Simulation summary

PBEsol on HSE06 geometries predicts that a C-on-N substitution complexed with a Zr-on-Al substitution in wurtzite AlN (charge -1, spin 1/2, about Cs symmetry, nucleus: Al with 4 N at 1.84 to 1.90 Å, 3.22 Å from the atom with the most spin, mean of 2 alike) (remark: the isotropic part lacks core polarization) has an isotropic ²⁷Al HFCC of 57.4 MHz and a ²⁷Al anisotropic hyperfine constant b (A∥ = a + 2b) of 1.73 MHz.
HSE06 gives an Y-on-Al substitution complexed with an Y-on-Al substitution in α-Al2O3 [R-3c] (charge +1, spin 1/2, about C1 symmetry, nucleus: Al with 6 O at 1.80 to 2.01 Å, 1.97 Å from the atom with the most spin) (remark: the isotropic part lacks core polarization) an isotropic ²⁷Al HFCC of -16.1 MHz and a ²⁷Al anisotropic hyperfine constant b (A∥ = a + 2b) of -0.52 MHz.